MnNaCs₂H₆ (space group P3̄m1); r2SCAN; largest spin moment on one atom 1.724 μB
InHg₂RbTe₄ (space group I222), neutral Hg on the In site, 32-atom cell; r2SCAN; largest spin moment on one atom 0.115 μB